First-principles data

When KEu(NH2)4 [C2/c] is calculated with r²SCAN, the net moment is 0.43 μB per atom.